Simulation summary

Within HISS, MgIn$_{2}$Se$_{4}$ (space group I$\bar{4}$2m) is found to have a computed E$_{g}$ (direct) of 2.443 eV.

Within optB88-vdW, YTeI (space group Pmmn) is found to have a computed E$_{g}$ (direct) of 1.359 eV.